Simulation summary

When the (100) facet of alpha-GeS (terminated by Ge over S) is calculated with r2SCAN+rVV10, the work of cleavage is 31.6 meV/Å^2 and the mean tensile surface stress (τ11 + τ22)/2 is 0.0 N/m.
When the (0001) surface of SrBi2O4 (R-3m) (ending in BiO over O) is calculated with r2SCAN+rVV10, the work of cleavage is 18.4 meV/Å^2 and the mean tensile surface stress (τ11 + τ22)/2 is 0.2 N/m.